CoNiO2 (R-3m), -1.2% biaxial strain in the (0001) plane | rigid-ion Morse (force field) | energy relative to the unstrained cell: 3.153 meV/atom | mean in-plane stress, positive in tension: -4.576 GPa
HgMn2SeTe2 (P3m1) | DFT-PBEsol (remark: not the ground state) | energy of formation: -0.04 eV per atom
ordered ReS1.5Se0.5 (P3m1) | PET-OMat-S (machine-learned potential) (remark: doubtful: it includes the strain energy of another functional's geometry) | energy of formation: -0.21 eV per atom
Na2TiMoO6 (R3), +3% biaxial strain in the (0001) plane | DFT (LDA) | calculated band gap: 1.75 eV
Ti3V2CN4 (R-3m), -1.2% uniaxial strain parallel to [11-20] | DFT (LDA) | volume: 8.8 Å³ per atom
ZrSnO4 (Pmn2_1) | SevenNet-0 (machine-learned potential) | volume: 13.0 Å³ per atom
MoTeO6 (Pmn2_1) | DFT-PBE (remark: doubtful: it includes the strain energy of another functional's geometry) | energy of formation: -1.04 eV per atom
ordered Ga0.5Al0.5N (R3m) | PBE+D3(BJ) | calculated smallest direct gap: 2.546 eV
ordered CdSe0.5S0.5 (Pmn2_1), under biaxial strain of +1.5% in the (001) plane | MACE-MPA-0 (machine-learned potential) | energy relative to the unstrained cell: 1.297 meV/atom | mean in-plane stress, positive in tension: 0.483 GPa
ordered W0.2Mo0.8S2 (Cm), +3% biaxial (100) strain at constant perpendicular cell length | GFN1-xTB (tight binding) | hole mass (harmonic mean over directions): 0.946 m_e | energy relative to the unstrained cell: 15.31 meV/atom | mean in-plane stress, positive in tension: 4.402 GPa
antifluorite Mg2Pb | CHGNet 0.3.0 (machine-learned potential) | shear modulus (Hill average): 0.84 GPa | Young's modulus (Hill average): 2.50 GPa | elastic constant C11: 32.11 GPa | elastic constant C12: 29.40 GPa | elastic constant C44: 0.61 GPa | Poisson's ratio (Hill average): 0.486 [observed: shear modulus 28.4 GPa (Voigt average from measured stiffnesses), Young's modulus 68.2 GPa, C11 71.7 GPa, C12 22.1 GPa, C44 30.9 GPa, Poisson's ratio 0.21]
MnNbO2S2 (Pm), under 8 GPa pressure | DFT-PBEsol | lattice constant a: 5.013 Å | lattice constant b: 3.032 Å | lattice constant c: 5.176 Å | density: 5.150 g/cm³ | mean distance to the nearest neighbour: 2.017 Å
MoReTe4 (P-6m2) | DFT (LDA) | volume: 23.9 Å³ per atom
Pb4GeSeTe4 (R3m), under biaxial strain of +0.8% in the (0001) plane | DFT-PBE | calculated band gap: 0.38 eV
GaInO3 (Cm) | DFT-PBE | calculated band gap: 1.16 eV [observed: GaInO3 (β-Ga2O3 type, C2/m): band gap 3.3 eV (approximate)]
GeTiCSn (Pmm2), on the lattice of GePbCSn | DFT-PBEsol | density of states within about 0.2 eV of the Fermi level: 0.850 states/eV per atom | mean Fermi velocity: 2.394 10⁵ m/s | spin polarisation near the Fermi level: 23.31 % | largest spin moment on one atom: 0.330 μB